{"formula": "monoclinic HfO2", "sg": "P21/c", "case": "Zr on Hf's site next to interstitial H, charge -1", "xc": "r2SCAN meta-GGA", "O Bader charge (one atom, 3.9 Å from the defect center) [e]": -1.35, "Hf Bader charge (one atom, 4.9 Å from the defect center) [e]": 2.64}
{"formula": "OH-terminated amorphous SiO2 (4.1 OH nm⁻²)", "case": "surface O atom (bonded to Si, and to Hf of the adsorbate; accepting an H bond from O; 0.6 Å below the adsorbate-free surface's top heavy atom; one of 2 alike) beside the adsorbed product of the step O-H* + O-Hf(C5H5)(NMe2)2* → (O)2Hf(C5H5)(NMe2)* + HNMe2 (earlier: HfCp(NMe2)3 binds at O-H and loses NMe2 as HNMe2), coverage 0.69 × 10¹⁴ cm⁻²", "xc": "r2SCAN on r2SCAN+rVV10 geometries", "remark": "one small patch, and a learned potential made the glass; the surface is metastable, as it has a lower form; the product may have lower forms", "atoms-in-molecules (AIM) charge on O in the ground state [e]": -1.47, "O Bader charge (core-hole state, incl. hole charge) [e]": -0.84}
{"formula": "amorphous Al2O3 with 7.2 OH per nm²", "case": "surface O atom (bonded to 2 Al; 2.2 Å below the adsorbate-free surface's top heavy atom) beside reacted MoF6 (split into F5MoO (with O from the slab, with no bond to the surface) and F (on Al)), coverage 0.90 per nm²", "xc": "r2SCAN on r2SCAN+rVV10 geometries", "remark": "one small patch, and a learned potential made the glass; the surface is metastable, as it has a lower form; includes a rearrangement of the slab; other products may be lower", "atoms-in-molecules (AIM) charge on O in the ground state [e]": -1.62, "O Bader charge (core-hole state, incl. hole charge) [e]": -0.88}
{"formula": "adsorbate-free CoSi2(111) cut to expose an intact Si-Co-Si sandwich layer", "case": "O atom (bonded to C and Si) of intact adsorbed Si(OEt)4, coverage 0.91 × 10¹⁴ cm⁻²", "xc": "r2SCAN on r2SCAN+rVV10 geometries", "atoms-in-molecules (AIM) charge on O in the ground state [e]": -1.38}